Calculated properties

A calcium–zirconium defect pair (Ca$_{\mathrm{Al}}$–Zr$_{\mathrm{Al}}$) in 2H-AlN (charge -1, spin 1/2, about Cs symmetry, nucleus: Zr with 5 N at 2.07 to 2.73 Å, part of the defect and with the most spin) was studied in HSE06 (remark: hardly checked against measurements for such a metal; the orbital term is left out, and may be large; the isotropic part lacks core polarization), where its axial ⁹¹Zr hyperfine coupling b (A∥ = a + 2b) equals -12.1 MHz. Substitutional P on the Pt site at the 1/2⟨110⟩ 60° dislocation in Pt (#225) (Burgers vector 1/2⟨110⟩, line along ⟨110⟩, glide plane (111), one defect per 8.3 Å of line) was studied in PBEsol (remark: the same calculation in r2SCAN missed its lab check in other metals), where its binding energy to the dislocation (positive if they attract) equals 1.51 eV. the reactant complex of the gas-phase ligand exchange Hf(CH3)2I2 + Al(CH3)3 → Hf(CH3)3I + Al(CH3)2I (singlet) was studied in ωB97M-V//ωB97X-D3(BJ) (remark: not checked against measurements), where its enthalpy at 298 K relative to the separated reactants equals -71.7 kJ/mol. Within HSE06, Mg on Ga's site next to P on N's site in wurtzite GaN (P63mc) (charge 0, spin 1/2, about C3v symmetry, nucleus: N with 4 Ga at 1.95 to 1.96 Å, 3.26 Å from the atom with the most spin, mean of 3 alike) is found to have a net p spin on the atom (in its PAW sphere) of 0.033 electrons. a Si dangling bond (backed by three Si) with added S near the interface of SiO2 on Si0.75Ge0.25(001) strained to Si (0.8 Å into the Si0.75Ge0.25 from interface 2) was studied in HISS (remark: one site in one model; the site was built around H, so may be tight; a lower structure may be missing; the passivant also bonds to other atoms; the defect moves or rebonds away from this site; a nearby site is lower; not checked against measurements), where its binding energy (positive if bound) relative to a free S atom (charge 0 before and after) equals 3.83 eV, its binding energy (positive if bound) relative to a free S atom (Fermi level at mid-gap of Si0.75Ge0.25) equals 3.83 eV and its binding energy (positive if bound) relative to a free S atom (Fermi level at the CBM of Si0.75Ge0.25) equals 3.66 eV. the ligand-exchange pathway from SiHCl$_{2}$CH$_{3}$ + Al(CH$_{3}$)$_{3}$ to SiHCl(CH$_{3}$)$_{2}$ + Al(CH$_{3}$)$_{2}$Cl in the gas phase was studied in ωB97X-D3(BJ), where its Si-Cl distance (reacting bond in the first reactant) equals 2.05 Å, its Si-Cl Mayer bond order (reacting bond in the first reactant) equals 1.16, its Hirshfeld charge on the Si in the first reactant equals 0.36 e, its Al-C distance (reacting bond in the second reactant) equals 1.96 Å, its Al-C Mayer bond order (reacting bond in the second reactant) equals 1.05 and its Hirshfeld charge on the Al in the second reactant equals 0.59 e. H$_{2}$O$_{2}$-mediated cleavage of the Ti–N bond in aqueous solution (O–O bond preserved, oxidised titanium nitride surface modelled as a TiF$_{3}$-NHTi(OH)$_{3}$ cluster) (3 further explicit waters, etchant at 1 mol/L, a path on which the metal first binds the new group) was studied in PBE0-D3(BJ)/SMD//B3LYP-D4 (remark: this method missed its lab check; the metal has fewer neighbors than in many solids, so may react far more easily than its film; the metal may hold too few waters; ωB97M-V's barriers on metals are below measured ones; forms with a further bridge, which can be much lower, were left out), where its Gibbs energy barrier at 25 °C (largest rise from the reactants or any minimum reached first) equals 25.3 kJ/mol and its log10 of the Eyring rate per bond in s⁻¹ (25 °C, 1 mol/L of etchant) equals 8.4. the aqueous cleavage of the Ge-Ge bond of Ge(OH)2-Ge on an edge of a ten-atom cage cut from germanium and capped with H, as on a (100) face (a cluster model of germanium) by OH⁻ (3 further explicit waters, etchant at 1 mol/L, associative path) was studied in ωB97M-V/SMD//B3LYP-D4 (remark: this method missed its lab check), where its Gibbs energy of the product complex relative to the separated reactants (25 °C) equals 14.2 kJ/mol. Within HSE06 on r2SCAN geometries, an O atom (bonded to 1 In and 2 Zn; 2.97 Å from the defect) at an O vacancy (charge 0; the missing O was bonded to 2 In and 1 Ga; nearest metals In at 1.3 Å, In at 1.9 Å, Ga at 2.6 Å, Zn at 3.1 Å and In at 3.9 Å) in amorphous In-Ga-Zn oxide (In:Ga:Zn = 4:1:1) (remark: such values missed their lab check; a learned potential made the glass) is found to have a quadrupole coupling C_Q of ¹⁷O of 5.00 MHz. Within LAK on r2SCAN geometries, an In atom (bonded to 6 O; to 5 O without the defect; 2.66 Å from the defect) at interstitial H (charge +1; as a hydroxyl; nearest metals In at 2.5 Å, In at 2.5 Å, In at 2.7 Å, Ga at 2.7 Å and Ga at 2.7 Å) in amorphous indium gallium oxide with an atomic In:Ga ratio of 1:2 (remark: such values missed their lab check, which had only other elements; a learned potential made the glass) is found to have a quadrupole coupling C_Q of ¹¹⁵In of 298 MHz. Within ωB97M-V//r2SCAN+rVV10, the reaction Al* + en(g) → Al(en)* (en = ethylenediamine) at the added Al atom (originally bonded to 5 F) on α-AlF3(01-12) with one added AlF3 unit (1.92 nm² cell) (remark: not checked against measurements) is found to have a reaction energy of the ligand's uptake of -2.96 eV. Within r²SCAN, a Ga atom (bonded to 4 O at 1.83 to 1.86 Å) in amorphous phase of In-Ga-Zn-O with 1:1:2 cation stoichiometry (defect-free, quenched sample 8) (remark: such values missed their lab check; a learned potential made the glass) is found to have a quadrupole coupling C_Q of ⁷¹Ga of 20.1 MHz and a field-gradient asymmetry η of 0.12. zinc blende AlN co-doped with 12.5% Ga and 12.5% Y on the cation sites (stress-free, one quasi-random Al36Ga6Y6N48 cell) was studied in r²SCAN (remark: not checked against measurements), where its energy relative to the wurtzite phase equals 46.8 meV per formula unit. Within PBEsol on r2SCAN geometries, scandium-site beryllium (Be$_{\mathrm{Sc}}$) in ScAl (#221) (rich limits set by the pure elements or spontaneous vacancies, ignoring other compounds) (remark: not checked against measurements; may not be converged with the cell's size) is found to have a solution energy (Sc-rich, Be from bulk Be) of 1.68 eV and a solution energy (Al-rich, Be from bulk Be) of 0.75 eV. Pd_6 cluster on the clean RuO$_{2}$(110) surface (lowest heaped or upright form) was studied in PBEsol (remark: the slab's magnetism may be an artefact), where its shortest Pd-Pd distance within the cluster equals 2.56 Å, its shortest distance to a surface O atom equals 2.02 Å, its net Bader charge on the cluster equals 1.09 e, its net Hirshfeld spin moment on the cluster equals 0.0 μB and its adhesion energy against the free cluster frozen in this shape (positive if bound) equals 8.70 eV. Within r2SCAN+rVV10, Pca2₁ HfO$_{2}$ with 12.5% Ti on the cation sites (clamped to the polar phase's (001) plane at +2% biaxial strain, in its own lowest orientation, one quasi-random Hf28Ti4O64 cell) (remark: not checked against measurements) is found to have an energy relative to the polar Pca21 film of -13.7 meV per formula unit. wet-chemical scission of the gallium silicate model compound SiF$_{3}$–OGa(OH)$_{2}$(H$_{2}$O) at its Si–O linkage by F⁻ in aqueous medium (3 further explicit waters, etchant at 1 mol/L, associative path) was studied in ωB97M-V/SMD//B3LYP-D4 (remark: this method missed its lab check; the change with temperature is unreliable; the metal has fewer neighbors than in many solids, so may react far more easily than its film; the metal may hold too few waters; forms with a further bridge, which can be much lower, were left out), where its Gibbs energy barrier at 80 °C (largest rise from the reactants or any minimum reached first) equals 31.4 kJ/mol and its log10 of the Eyring rate per bond in s⁻¹ (80 °C, 1 mol/L of etchant) equals 8.2. atomic Br on Si-terminated NbSi$_{2}$(10$\bar{1}$2) with 6.5 Br per nm² preadsorbed (1.53 nm² cell) was studied in rev-vdW-DF2 (remark: this method missed its lab check on clean surfaces; the surface itself rearranges), where its adsorption energy (negative if bound) equals -2.43 eV and its change in adsorption energy from the clean surface (positive if weaker) equals 0.84 eV. Within PBEsol on r2SCAN+rVV10 geometries, polar o-phase (Pca21) Hf$_{0.5}$Zr$_{0.5}$O$_{2}$(001) with RuAl(110) top and bottom contacts shorted together (8 cation planes thick, ordered alloy, CsCl-type RuAl strained to fit the film, abrupt single-domain model, polarization counted from cubic fluorite, with 1 O removed for each outermost cation at its top interface, polarized toward the top interface) (remark: not checked against measurements; includes any change in the interface's reconstruction) is found to have an energy change from the stoichiometric interface (relative to O2 at 0 K, uncorrected) of 3.95 eV per O removed. Within r2SCAN on r2SCAN+rVV10 geometries, a free-standing (001) film of 6 cation layers cut from polar orthorhombic (Pca21) HfO2 (polar axis c, 1×2 cell, with 2 × (OH⁻ added on the positive face and H⁺ added on the negative face), doped with 1 Ta for Hf and 1 N for O per 52 Å² cell, dopants in the outermost cation layer at the polarization's negative face) (remark: not checked against measurements; sensitive to the arrangement of H) is found to have a change on doping in the vacuum-level step (polarization's positive face minus polarization's negative face) of -1.16 eV. Interstitial Ar in Ir (Fm-3m) (most stable site, Ar next to 4 Ir) was studied in r²SCAN (remark: rough, from a coarse k-mesh), where its relaxation volume equals 25.3 Å³. Within ωB97X-D3(BJ), the saddle point for the gas-phase SiH(CH$_{3}$)$_{2}$(NH$_{2}$) + NH$_{3}$ → SiH(CH$_{3}$)(NH$_{2}$)$_{2}$ + CH$_{4}$ protonolysis reaction (singlet path) is found to have a H-C distance (forming bond) of 1.57 Å and a H-C Mayer bond order (forming bond) of 0.37. Within binary-encounter-Bethe (BEB) theory on G0W0 levels//ωB97X-D3(BJ), gaseous Sc(SH)2 (name: bis(sulfanyl)scandium) (remark: not checked against measurements) is found to have a total electron-impact ionization cross section at 50 eV of 13.4 Å², a total electron-impact ionization cross section at 70 eV of 13.4 Å², a total electron-impact ionization cross section at 100 eV of 12.4 Å², a total electron-impact ionization cross section at 200 eV of 9.30 Å², a total electron-impact ionization cross section at 500 eV of 5.23 Å² and a total electron-impact ionization cross section at 1000 eV of 3.11 Å². Within rev-vdW-DF2, the band of the symmetric Si-O stretch of O bonded to two Si (mixed with the motion of the slab's own bonds; one mode per cell) at the reacting site after the step O-H* + SiPh(OMe)3 → O-SiPh(OMe)2* + MeOH on α-cristobalite SiO2(101) with 4.9 single silanols per nm² (1.6 nm² cell) (remark: such values missed their lab check in r2SCAN+rVV10; the product may have lower forms; less sure, as it couples to atoms that were held) is found to have a harmonic wavenumber of 728 cm-1. the reaction Co(iPr-amd)* + H* → Co* + HiPr-amd* on Co/Si-terminated CoSi2(110) (HiPr-amd: N,N'-diisopropylacetamidine, iPr-amd: N,N'-diisopropylacetamidinate) was studied in r2SCAN+rVV10//rev-vdW-DF2 (remark: this method puts whole depositions too far uphill), where its reaction energy (each species adsorbed separately) equals -0.21 eV. Within HSE06 on r2SCAN geometries, a Zn atom (bonded to 4 O; 1.57 Å from the defect) at an O vacancy (charge 0; the missing O was bonded to 1 In and 2 Zn; nearest metals Zn at 1.6 Å, In at 1.6 Å, Zn at 1.9 Å, Ga at 3.4 Å and Ga at 3.6 Å) in amorphous phase of In-Ga-Zn-O with 1:2:1 cation stoichiometry (remark: such values missed their lab check; a learned potential made the glass) is found to have a quadrupole coupling C_Q of ⁶⁷Zn of 22.8 MHz. Within r2SCAN on HSE06 geometries, phosphorus-site silicon (Si$_{\mathrm{P}}$) in cubic GaP (charge 0, spin 1/2, about Cs symmetry, nucleus: Ga with 3 P at 2.35 to 2.39 Å and 1 Si at 2.37 Å, 2.37 Å from the atom with the most spin, mean of 2 alike) (remark: probably depends on the cell's size; sensitive to the k-mesh; the isotropic part lacks core polarization; in a test radical the isotropic part was over 25% off the all-electron value) is found to have an isotropic ⁶⁹Ga hyperfine coupling a of -12.1 MHz and an axial ⁶⁹Ga hyperfine coupling b (A∥ = a + 2b) of 5.34 MHz. An ordered monolayer of the phosphonic acid C8H19O3P (R-PO(OH)2 → RPO3* + H2, R = octyl) on adsorbate-free Ag(111) surface was studied in rev-vdW-DF2 (remark: not checked against measurements; a small difference, which magnifies errors), where its reaction energy per added molecule (on going from 3.47 to 3.97 per nm², negative if favourable) equals 1.0 eV and its reaction energy per added molecule (on going from 3.97 to 4.63 per nm², negative if favourable) equals 0.6 eV. Within HSE06, a phosphorus–hydrogen defect pair (P$_{\mathrm{C}}$–H$_{\mathrm{i}}$) in 4H-SiC (on the quasi-cubic site of C, net spin 1 μB at charge +1 and 0 μB at charge 0, in a metastable form at charge +1) (remark: one charge is never the lowest (negative U); such energies were too low in their lab check) is found to have a vertical emission energy if radiative (electron capture at charge +1) of 1.97 eV and a vertical photoionization energy (hole release from charge +1) of 1.17 eV. Within ωB97M-V//ωB97X-D3(BJ), the gas-phase reaction Ru(C2H5)Cp(CO)2 + SiCl(OSiH3)3 → Ru(C2H5)Cl(CO)2 + Si(OSiH3)3(cyclo[CHCHCHCHCH]) (second reactant: a molecular model of a chloride; surface modeled: silica) is found to have a Eckart tunneling factor at the highest transition state (100 °C) of 1, a Eckart tunneling factor at the highest transition state (200 °C) of 1, a Eckart tunneling factor at the highest transition state (300 °C) of 1 and a Eckart tunneling factor at the highest transition state (400 °C) of 1. Within DD-r2SCAN, gallium-site vanadium in β-Ga$_{2}$O$_{3}$ (on the Ga site with 6 O neighbours at a mean 2.00 Å, net spin 0 μB at charge +2 and 1 μB at charge +1, in a metastable form at charge +2) (remark: such values missed their lab check) is found to have an emission width at 0 K (electron capture at charge +2) of 0.57 eV. A C atom (bonded to N and 3 C; C-N 1.50 Å, C-C 1.52 to 1.53 Å) of intact adsorbed Mo(NtBu)2(NMe2)2 on bare Ru(0001) (coverage 0.63 per nm²) was studied in r2SCAN on r2SCAN+rVV10 geometries (remark: partly dissociated, with a bond stretched by over 18%), where its Bader charge of C (ground state) equals 0.38 e, its Bader charge of C (with the core hole, counting its charge) equals -0.69 e and its adsorbate's gain of Bader electrons with the core hole (which overstates the charge transfer) equals 0.67.